First-principles data

MgZrZn (P4/nmm), +3% shear strain between [100] and [001]
functional: SOGGA11
theoretical bandgap: 0.00 eV

Sc3InO (Pm-3m)
functional: HSE06
theoretical bandgap: 0.00 eV

Nb6Fe7 (R-3m)
functional: HISS
theoretical bandgap: 0.00 eV

Fe1 Hf2 Pt1 Sb2 (#122)
functional: ωB97X
theoretical bandgap: 5.54 eV